DFT results

When a C atom (in a molecule with no bond to the surface; bonded to H and 2 C; one of 5 alike) of intact adsorbed SiPh(OMe)3 on trimethylsilylated α-cristobalite SiO₂(101) (2.4 OSiMe3/nm², 2.4 OH/nm²) (θ = 0.61 nm⁻²) is calculated with HSE06 ΔSCF on r2SCAN+rVV10 geometries (remark: not checked against measurements; one of several forms of this termination), the core-level C 1s binding-energy shift (relative to C bonded to H and 2 C in gaseous SiPh(OMe)3, a mean over 5 such atoms) is -0.15 eV.